Relaxed structures from a DFT study of one Ar atom on free-standing graphene with a divacancy whose 4 rim atoms each carry one H

They can include metastable forms, forms that only their symmetry keeps from distorting, and reference structures, such as a clean host or a free molecule. Many lattices were held, and may come from another functional. Learned potentials proposed many of the starting structures, and made any amorphous part.

A sheet (1 Ar, 70 C and 4 H atoms), relaxed in r2SCAN+rVV10:
75
Lattice="14.7365 0 0 -7.3683 12.7622 0 0 0 14" pbc="T T F"
H 13.694 0.153 5.118
H -6.731 11.949 5.15
C 7.979 10.908 5.429
C 5.437 12.374 5.398
C 6.753 10.258 5.475
C 5.488 10.987 5.46
C 11.663 0.351 5.745
C 6.743 8.854 5.707
C 4.277 10.276 5.694
C 5.516 8.151 5.806
C 7.974 8.155 5.812
C 4.283 8.863 5.803
C -5.545 10.287 5.772
C 3.057 10.993 5.797
C 3.059 12.411 5.838
C 5.521 6.742 5.928
C 7.978 6.736 5.914
C 3.06 8.162 5.926
C 1.829 8.874 5.948
C 9.2 8.865 5.856
C 1.827 10.287 5.906
C 6.751 0.366 6.049
C 9.206 0.361 5.953
C 9.216 1.776 5.979
C 11.684 1.769 6.004
C 7.988 2.487 6.022
C 10.458 2.478 6.012
C 7.984 3.906 6.022
C 6.757 4.615 6.024
C 9.215 4.612 6.02
C -3.076 6.04 6.05
C 4.292 6.038 6.024
C 6.753 6.032 5.952
C 9.208 6.031 5.981
C 3.065 6.747 6.024
C 10.433 6.744 5.998
C -4.309 8.164 5.965
C -1.858 8.172 6.027
C 0.6 8.17 6.023
C -3.088 8.879 5.989
C -0.627 8.878 6.024
C -3.101 10.306 6.026
C -0.631 10.297 6.022
C -4.327 11.014 6.025
C 0.601 11 5.977
C 0.606 12.418 5.993
C 6.757 1.784 6.066
C 5.531 2.497 6.135
C 5.528 3.91 6.096
C 10.445 3.905 6.054
C 4.297 4.622 6.119
C 11.665 4.62 6.08
C -0.621 6.048 6.134
C 1.837 6.043 6.119
C -1.851 6.753 6.067
C 0.604 6.752 6.096
C -1.858 11.008 6.061
C -1.848 12.423 6.085
C 4.298 0.373 6.193
C 4.3 1.79 6.235
C -1.844 3.918 6.185
C 3.074 3.922 6.235
C -0.617 4.629 6.231
C 1.841 4.633 6.235
C 3.079 2.507 6.332
C 12.902 2.496 6.259
C 0.614 3.93 6.33
C -4.306 12.432 6.277
C 0.603 2.525 6.55
C 1.917 0.41 6.612
C 1.867 1.796 6.554
C -0.622 1.872 6.595
H 14.09 0.829 6.864
H -6.34 12.63 6.891
Ar 5.325 11.558 8.882

A sheet (1 Ar, 70 C and 4 H atoms), relaxed in r2SCAN+rVV10:
75
Lattice="14.7365 0 0 -7.3683 12.7622 0 0 0 14" pbc="T T F"
H 13.7 0.14 5.156
H -6.729 11.934 5.155
C 7.983 10.893 5.435
C 5.443 12.36 5.436
C 6.757 10.243 5.488
C 5.493 10.973 5.488
C 6.747 8.839 5.72
C 4.282 10.262 5.72
C 11.668 0.337 5.779
C 5.52 8.137 5.821
C 7.978 8.141 5.822
C 4.287 8.849 5.821
C -5.541 10.273 5.778
C 3.062 10.979 5.822
C 5.525 6.728 5.94
C 7.982 6.722 5.924
C 3.065 8.148 5.94
C 9.205 8.851 5.865
C 1.831 10.274 5.924
C 3.064 12.397 5.865
C 9.21 0.347 5.974
C 9.22 1.762 5.999
C 11.688 1.756 6.032
C 7.993 2.473 6.037
C 10.462 2.464 6.035
C 7.989 3.892 6.036
C 6.762 4.601 6.035
C 9.22 4.598 6.034
C 4.297 6.024 6.035
C 6.757 6.018 5.963
C 9.213 6.017 5.993
C 3.069 6.733 6.035
C 10.437 6.73 6.009
C -4.304 8.15 5.974
C -1.854 8.158 6.037
C 0.604 8.156 6.035
C -3.084 8.865 5.999
C -0.623 8.864 6.036
C 1.834 8.861 5.963
C -3.096 10.292 6.034
C -0.627 10.283 6.034
C -4.323 11 6.032
C 0.605 10.986 5.992
C 0.611 12.404 6.009
C 6.755 0.352 6.061
C 6.761 1.77 6.078
C 5.535 2.483 6.146
C 5.532 3.896 6.107
C 10.449 3.891 6.072
C 4.301 4.608 6.129
C 11.67 4.607 6.096
C -3.072 6.026 6.062
C -0.617 6.034 6.146
C 1.841 6.029 6.129
C -1.847 6.739 6.078
C 0.608 6.739 6.107
C -1.854 10.994 6.071
C -1.844 12.409 6.095
C 4.302 0.359 6.202
C 4.304 1.777 6.245
C -1.839 3.905 6.202
C 3.079 3.908 6.245
C -0.613 4.616 6.245
C 1.845 4.62 6.245
C 3.084 2.494 6.342
C 12.907 2.483 6.284
C 0.618 3.917 6.343
C -4.302 12.419 6.283
C 1.921 0.396 6.618
C 1.872 1.783 6.565
C -0.617 1.861 6.618
C 0.609 2.512 6.565
H 14.095 0.819 6.895
H -6.338 12.616 6.894
Ar 6.413 11.105 8.845

A sheet (1 Ar, 70 C and 4 H atoms), relaxed in r2SCAN+rVV10:
75
Lattice="14.7365 0 0 -7.3683 12.7622 0 0 0 14" pbc="T T F"
Ar 0.888 1.56 5.16
H 13.707 0.144 7.1
H -6.727 11.942 7.098
C 6.76 10.249 7.427
C 7.985 10.9 7.374
C 5.497 10.978 7.427
C 5.448 12.365 7.375
C 6.75 8.843 7.648
C 4.285 10.267 7.648
C 11.671 0.342 7.709
C 5.523 8.141 7.745
C 7.981 8.145 7.746
C 4.29 8.853 7.745
C -5.538 10.277 7.708
C 3.064 10.984 7.746
C 7.985 6.726 7.844
C 9.208 8.855 7.789
C 1.833 10.278 7.844
C 3.066 12.401 7.789
C 9.213 0.351 7.895
C 9.223 1.766 7.919
C 6.76 6.022 7.883
C 9.216 6.021 7.912
C 5.528 6.732 7.86
C 10.441 6.734 7.929
C -4.301 8.153 7.895
C 3.067 8.152 7.86
C -3.081 8.87 7.919
C 1.836 8.865 7.882
C 0.608 10.99 7.912
C 0.613 12.408 7.928
C 6.758 0.357 7.981
C 6.763 1.774 7.997
C 11.692 1.76 7.961
C 7.995 2.477 7.956
C 10.465 2.468 7.957
C 5.535 3.9 8.026
C 7.991 3.896 7.954
C 10.452 3.895 7.992
C 4.304 4.612 8.05
C 6.764 4.605 7.954
C 9.222 4.602 7.953
C 11.673 4.611 8.017
C -3.069 6.03 7.981
C 1.844 6.033 8.05
C 4.299 6.028 7.954
C -1.844 6.744 7.997
C 0.611 6.742 8.026
C 3.072 6.736 7.954
C -1.851 8.162 7.956
C 0.607 8.16 7.954
C -0.62 8.868 7.954
C -3.094 10.297 7.957
C -0.624 10.287 7.953
C -4.32 11.005 7.96
C -1.851 10.999 7.992
C -1.842 12.414 8.016
C 4.305 0.364 8.126
C 5.538 2.487 8.066
C -1.836 3.909 8.127
C -0.614 6.038 8.066
C 4.307 1.781 8.169
C 12.91 2.488 8.214
C 3.081 3.912 8.17
C -0.61 4.62 8.169
C 1.848 4.624 8.17
C -4.299 12.423 8.214
C 3.087 2.498 8.272
C 0.622 3.921 8.272
C 1.876 1.788 8.505
C 0.612 2.518 8.506
C 1.926 0.401 8.558
C -0.614 1.867 8.559
H 14.097 0.827 8.84
H -6.331 12.621 8.839
